Calculated properties

Q: What does DFT-LDA give for Zr5TiO6 [P-6] (remark: doubtful: it includes the strain energy of another functional's geometry)?
A: The excess enthalpy over a mechanical mixture of P-62m TiO and P-62m ZrO is 23.09 meV/atom.